- Zr5Si3C (P6_3/mcm, #193): DFT-r2SCAN mean ε2 of the transitions between bands from 800 to 2500 nm 24.0, mean absorption of a small sphere in water from 700 to 1350 nm 5.3 μm² per μm³, mean absorption of a small sphere in water from 400 to 700 nm 10.9 μm² per μm³
- intermetallic Ho2Mg (I4/mmm, #139): r2SCAN+rVV10 mean ε2 of the transitions between bands from 800 to 2500 nm 33.8, mean absorption of a small sphere in water from 700 to 1350 nm 6.5 μm² per μm³, mean absorption of a small sphere in water from 400 to 700 nm 16.7 μm² per μm³
- Fe7Ni (Im-3m): DFT-r2SCAN mean ε2 of the transitions between bands from 800 to 2500 nm 31.6, mean absorption of a small sphere in water from 700 to 1350 nm 5.3 μm² per μm³, mean absorption of a small sphere in water from 400 to 700 nm 15.3 μm² per μm³
- Y4TeS2 (R-3m): r2SCAN+rVV10 mean ε2 of the transitions between bands from 800 to 2500 nm 26.9, mean absorption of a small sphere in water from 700 to 1350 nm 7.1 μm² per μm³, mean absorption of a small sphere in water from 400 to 700 nm 28.6 μm² per μm³
- zirconium tantalum boride (ZrTaB4) (P6/mmm, #191): DFT-r2SCAN mean ε2 of the transitions between bands from 800 to 2500 nm 26.4, mean absorption of a small sphere in water from 700 to 1350 nm 4.5 μm² per μm³, mean absorption of a small sphere in water from 400 to 700 nm 19.3 μm² per μm³
- Ta2CN (P4/mmm, #123): DFT-r2SCAN mean ε2 of the transitions between bands from 800 to 2500 nm 29.6, mean absorption of a small sphere in water from 700 to 1350 nm 1.41 μm² per μm³, mean absorption of a small sphere in water from 400 to 700 nm 27.7 μm² per μm³
- TiSnSb (Fddd): DFT-r2SCAN mean ε2 of the transitions between bands from 800 to 2500 nm 38.0, mean absorption of a small sphere in water from 700 to 1350 nm 4.4 μm² per μm³, mean absorption of a small sphere in water from 400 to 700 nm 10.3 μm² per μm³
- intermetallic Ho5Pt2Bi (I4/mcm, #140): r2SCAN+rVV10 mean ε2 of the transitions between bands from 800 to 2500 nm 35.4, mean absorption of a small sphere in water from 700 to 1350 nm 6.02 μm² per μm³, mean absorption of a small sphere in water from 400 to 700 nm 19.6 μm² per μm³
- intermetallic MnCoGa (P3m1, #156): DFT-r2SCAN mean ε2 of the transitions between bands from 800 to 2500 nm 28.2, mean absorption of a small sphere in water from 700 to 1350 nm 4.1 μm² per μm³, mean absorption of a small sphere in water from 400 to 700 nm 11.1 μm² per μm³
- strontium iridium oxide (Sr5Ir6O18) (Im-3, #204): DFT-r2SCAN mean ε2 of the transitions between bands from 800 to 2500 nm 10.6, mean absorption of a small sphere in water from 700 to 1350 nm 16.7 μm² per μm³, mean absorption of a small sphere in water from 400 to 700 nm 7.7 μm² per μm³
- La3Cu2Ge4 (P-62m): DFT-r2SCAN mean ε2 of the transitions between bands from 800 to 2500 nm 22.4, mean absorption of a small sphere in water from 700 to 1350 nm 4.3 μm² per μm³, mean absorption of a small sphere in water from 400 to 700 nm 14.7 μm² per μm³
- antiperovskite Ca3AuN: DFT-r2SCAN mean ε2 of the transitions between bands from 800 to 2500 nm 13.4, mean absorption of a small sphere in water from 700 to 1350 nm 25.28 μm² per μm³, mean absorption of a small sphere in water from 400 to 700 nm 18.8 μm² per μm³
- D022 TiAl3 (I4/mmm, #139): DFT-r2SCAN mean ε2 of the transitions between bands from 800 to 2500 nm 17.1, mean absorption of a small sphere in water from 700 to 1350 nm 4.8 μm² per μm³, mean absorption of a small sphere in water from 400 to 700 nm 8.7 μm² per μm³
- 1T-TiTe2: DFT-r2SCAN mean ε2 of the transitions between bands from 800 to 2500 nm 22.0, mean absorption of a small sphere in water from 700 to 1350 nm 6.7 μm² per μm³, mean absorption of a small sphere in water from 400 to 700 nm 14.6 μm² per μm³
- RhPdSn (Pnma): DFT-r2SCAN mean ε2 of the transitions between bands from 800 to 2500 nm 35.4, mean absorption of a small sphere in water from 700 to 1350 nm 5.0 μm² per μm³, mean absorption of a small sphere in water from 400 to 700 nm 20.1 μm² per μm³
- AuZn2 (I4/mmm): DFT-r2SCAN mean ε2 of the transitions between bands from 800 to 2500 nm 36.1, mean absorption of a small sphere in water from 700 to 1350 nm 1.7 μm² per μm³, mean absorption of a small sphere in water from 400 to 700 nm 14.9 μm² per μm³
- calcium bismuth nitride (Ca9Bi3N2) (P-3m1, #164): DFT-r2SCAN mean ε2 of the transitions between bands from 800 to 2500 nm 5.6, mean absorption of a small sphere in water from 700 to 1350 nm 5.7 μm² per μm³, mean absorption of a small sphere in water from 400 to 700 nm 8.2 μm² per μm³
- intermetallic Sr3Zn2Bi4 (C2/m, #12): DFT-r2SCAN mean ε2 of the transitions between bands from 800 to 2500 nm 4.4, mean absorption of a small sphere in water from 700 to 1350 nm 2.58 μm² per μm³, mean absorption of a small sphere in water from 400 to 700 nm 8.7 μm² per μm³
- Sc2SbTe (P6_3/mmc, #194): DFT-r2SCAN mean ε2 of the transitions between bands from 800 to 2500 nm 12.7, mean absorption of a small sphere in water from 700 to 1350 nm 8.8 μm² per μm³, mean absorption of a small sphere in water from 400 to 700 nm 13.2 μm² per μm³
- strontium tantalum oxide (Sr4Ta25O40) (P2/m, #10): DFT-r2SCAN mean ε2 of the transitions between bands from 800 to 2500 nm 5.3, mean absorption of a small sphere in water from 700 to 1350 nm 6.3 μm² per μm³, mean absorption of a small sphere in water from 400 to 700 nm 13.7 μm² per μm³
- intermetallic FeAl5 (I4/mcm, #140): DFT-r2SCAN mean ε2 of the transitions between bands from 800 to 2500 nm 35.0, mean absorption of a small sphere in water from 700 to 1350 nm 3.7 μm² per μm³, mean absorption of a small sphere in water from 400 to 700 nm 8.0 μm² per μm³
- intermetallic Mg7Pt2Au2 (I4/mmm, #139): DFT-r2SCAN mean ε2 of the transitions between bands from 800 to 2500 nm 42.5, mean absorption of a small sphere in water from 700 to 1350 nm 2.82 μm² per μm³, mean absorption of a small sphere in water from 400 to 700 nm 19.4 μm² per μm³
- Sb2S (P-3m1): r2SCAN+D4 mean ε2 of the transitions between bands from 800 to 2500 nm 14.8
- bismuth manganese oxide (BiMn2O6) (P-31m, #162): DFT-r2SCAN mean ε2 of the transitions between bands from 800 to 2500 nm 6.8, mean absorption of a small sphere in water from 700 to 1350 nm 7.8 μm² per μm³, mean absorption of a small sphere in water from 400 to 700 nm 6.7 μm² per μm³
- zirconium zinc oxide (Zr4Zn2O) (C2/m, #12): DFT-r2SCAN mean ε2 of the transitions between bands from 800 to 2500 nm 22.5, mean absorption of a small sphere in water from 700 to 1350 nm 5.5 μm² per μm³, mean absorption of a small sphere in water from 400 to 700 nm 17.5 μm² per μm³
- Pt5CdP (P4/mmm): DFT-r2SCAN mean ε2 of the transitions between bands from 800 to 2500 nm 41.8, mean absorption of a small sphere in water from 700 to 1350 nm 3.8 μm² per μm³, mean absorption of a small sphere in water from 400 to 700 nm 13.2 μm² per μm³
- Zr8C3N2 (R-3m, #166): DFT-r2SCAN mean ε2 of the transitions between bands from 800 to 2500 nm 33.0, mean absorption of a small sphere in water from 700 to 1350 nm 5.78 μm² per μm³, mean absorption of a small sphere in water from 400 to 700 nm 20.3 μm² per μm³
- Bi8Se3 (R-3m): r2SCAN+D4 mean ε2 of the transitions between bands from 800 to 2500 nm 25.6
- Zr2N (P42/mnm): DFT-r2SCAN mean ε2 of the transitions between bands from 800 to 2500 nm 23.1, mean absorption of a small sphere in water from 700 to 1350 nm 7.7 μm² per μm³, mean absorption of a small sphere in water from 400 to 700 nm 16.4 μm² per μm³
- zirconium titanium nitride (ZrTi2N) (Cmmm, #65): DFT-r2SCAN mean ε2 of the transitions between bands from 800 to 2500 nm 32.2, mean absorption of a small sphere in water from 700 to 1350 nm 4.02 μm² per μm³, mean absorption of a small sphere in water from 400 to 700 nm 17.0 μm² per μm³
- Ti2SbP (P63/mmc): DFT-r2SCAN mean ε2 of the transitions between bands from 800 to 2500 nm 35.3, mean absorption of a small sphere in water from 700 to 1350 nm 5.6 μm² per μm³, mean absorption of a small sphere in water from 400 to 700 nm 11.7 μm² per μm³
- intermetallic MnRhBe2 (Fm-3m, #225): DFT-r2SCAN mean ε2 of the transitions between bands from 800 to 2500 nm 17.3, mean absorption of a small sphere in water from 700 to 1350 nm 6.9 μm² per μm³, mean absorption of a small sphere in water from 400 to 700 nm 17.2 μm² per μm³